Compound, Symmetry, Method, Remark, Result
CrMoO₄, I4₁md, r2SCAN+U shifted to the HSE06 gap, -, refractive index in the long-wavelength limit 2.71; optical permittivity ε_opt 7.32; RI at 589 nm 3.14; long-wavelength birefringence 0.068; birefringence Δn at 589 nm 0.043; threshold energy for direct absorption of 1 per micrometer 1.88 eV
TlYZnSe₃, Cmcm, r2SCAN+rVV10, -, NN Zn–Se separation 2.43 angstrom; NN Y–Se separation 2.86 angstrom; NN Tl–Se separation 3.33 angstrom
CoP₄O₁₁, P2₁/c, r2SCAN+U, -, electric field gradient Vzz at Co 8.29 ×10²¹ V/m²; asymmetry parameter η of the Co EFG tensor 0.48; absolute value of the nuclear quadrupole coupling constant of cobalt 84.2 MHz; highest-frequency Co NQR line 17.6 MHz
ScTaCo₂Sb₂, Pmn2₁, r2SCAN, -, absolute value of the nuclear quadrupole coupling constant of tantalum 231 MHz; highest-frequency Ta NQR line 47.9 MHz
HfTi2InN, P4/mmm, r2SCAN, -, single-crystal elastic constant C11 227 GPa; single-crystal elastic constant C12 155 GPa; single-crystal elastic constant C13 86.4 GPa; single-crystal elastic constant C33 295 GPa; single-crystal elastic constant C44 50.9 GPa; single-crystal elastic constant C66 88.7 GPa
CoPt₃, R3̄m, r2SCAN, -, density of states at the Fermi level with spin-orbit coupling 0.92 per eV per atom; E_coh with spin-orbit coupling 5.09 eV atom⁻¹
Sr₂CrN₃, P1̄, r2SCAN, -, single-crystal elastic constant C44 63.9 GPa; single-crystal elastic constant C55 45.9 GPa; single-crystal elastic constant C66 36.4 GPa; single-crystal elastic constant C14 0.8 GPa; single-crystal elastic constant C15 -5.0 GPa; single-crystal elastic constant C16 -8.6 GPa
bct Sn, I4/mmm, r2SCAN, -, reflectance at 450 nm 86 %; reflectance at 550 nm 84 %; reflectance at 633 nm 88 %; reflectance at 650 nm 88 %
Y4IrAg3, R-3m, r2SCAN, -, ρλ product along the least favorable axis 14.6 ×10⁻¹⁶ Ω m²
PbMnBr₆, P3̄1m, r2SCAN+U+rVV10, -, opposite-spin valence band edge below the VBM 0.05 eV; spin splitting between the conduction band edges 2.17 eV
Fe₄OF₇, P2₁, r2SCAN+U, -, NN Fe–O separation 1.81 angstrom; NN Fe–F separation 1.96 angstrom
Ac2GeI2, P-3m1, r2SCAN+rVV10, -, conduction-band density-of-states effective mass 1.2 m_0; conduction band effective density of states Nc at 300 K 3.2e+19 cm^-3; gap to the next-higher conduction band 2.05 eV; mh* 0.93 m_0; density-of-states mass md* for holes 4.6 m_0; Nv at 300 K 2.5e+20 cm^-3
Cu2ZrSb2O4Se2, I4/mmm, r2SCAN, -, optical absorption per unit volume of a small spherical particle in water between 400 and 700 nm 9.2 μm²/μm³; optical absorption per unit volume of a small spherical particle in water between 700 and 1350 nm 3.2 μm²/μm³
LaMgSn₂, P4/mmm, r2SCAN, -, Fermi-level density of states 0.56 per eV per atom
Ce4O4Br3Cl, Amm2, r2SCAN+rVV10, -, average volume per atom 20.2 Å³ per atom
Sr₂CoSbN, P4/mmm, r2SCAN, -, magnetic moment per atom 0.00 Bohr magnetons per atom
CaAuGaAl₂, I4mm, r2SCAN, -, bulk modulus 82 GPa
La₅Rh₂Ga₅, C2/m, r2SCAN, -, reflectance at 450 nm 51 %; reflectance at 550 nm 53 %; reflectance at 633 nm 56 %; reflectance at 650 nm 57 %
C₂H₈AgAsF₆N₂, Pnma, HSE06, -, calculated Eg 4.16 eV
HfMnAu₄, P4/mmm, r2SCAN, -, real part of the dielectric function at 633 nm 4.0; imaginary dielectric function ε2(633 nm) 17
AgBeAsO₄, I4̄, r2SCAN+SOC, -, spin splitting of the valence band 69 meV; CB spin splitting 0.00 meV
MgRuPdSn, F-43m, r2SCAN, "metallic, and in good metals electrons carry most of the heat", ratio of bulk modulus to shear modulus 2.62; speed of sound (longitudinal) 5.03 km/s; vt 2.53 km/s; average sound velocity 2.83 km/s; Debye temperature TD 335 K; minimum lattice thermal conductivity 0.89 W/(m K)
Zr₄Rh₃Pt, Pm, r2SCAN, -, average Bader volume of Zr 13.8 Å^3; average Bader volume of Rh 22.3 Å^3; average Bader volume of Pt 24.5 Å^3
K₂Ba₂O₃, C2/m, r2SCAN+rVV10, -, average Bader volume of K 22.0 Å^3; average Bader volume of Ba 28.7 Å^3; average Bader volume of O 19.6 Å^3